Formula	Space group	Case	Functional	Remark	E_surf [J m⁻²]
PbCa₃H₂	Cmcm	(110) surface plane, film 20.8 angstroms in thickness	BEEF-vdW	doubtful: it includes the strain energy of another functional's geometry	0.8
CsPo	P6₃/mmc	(11-20) surface plane, film 6.2 angstroms in thickness	r²SCAN	-	0.2
Sc₂SbSe	Pnma	(100) surface plane, film 6.8 angstroms in thickness	PBEsol	-	1.3
Al₃Au₂RhHf₃	P-62m	(10-10) surface plane, film 11.5 angstroms in thickness	PET-MAD-S 1.6 (machine-learned potential)	-	2.1
SnPd₅	R32	(10-10) surface plane, film 4.2 angstroms in thickness	PBEsol	-	1.8
ordered Cs₀.₂Rb₀.₈I	R-3m	(11-20) surface plane, film 5.2 angstroms in thickness	SG4	doubtful: it includes the strain energy of another functional's geometry	0.1
Mn	R-3m	(0001) surface plane, film 9.9 angstroms in thickness	PBEsol	-	3.0
PtNb₄Ta₅	P4/mmm	(101) surface plane, film 9.6 angstroms in thickness	OFR2	doubtful: it includes the strain energy of another functional's geometry	2.7
AgCu5	Amm2	(010) surface, 7.9 Å film	MACE-MPA-0 (machine-learned potential)	-	1.2
Au₆SrGe	R-3m	(10-10) surface plane, film 9.9 angstroms in thickness	r²SCAN	-	0.6
Ag₅Pt₆	C2/m	(100) surface plane, film 7.4 angstroms in thickness	HSE06	doubtful: it includes the strain energy of another functional's geometry	1.7
Ag₂SrLi₂P₂	R-3m	(10-11) surface plane, film 11.0 angstroms in thickness	PBEsol	-	1.2
Cu₄Y	I4/mmm	(001) surface plane, film 8.9 angstroms in thickness	r²SCAN	-	1.2
BiRhSr	P2₁/m	(010) surface plane, film 6.8 angstroms in thickness	HSE06	doubtful: it includes the strain energy of another functional's geometry	0.9
CuBaSF	P4/nmm	(100) surface plane, film 4.0 angstroms in thickness	r2SCAN+D4+SOC	doubtful: it includes the strain energy of another functional's geometry	0.7
FeBi2SnO6	P21/c	(010) surface, 6.0 Å film	r²SCAN	-	0.7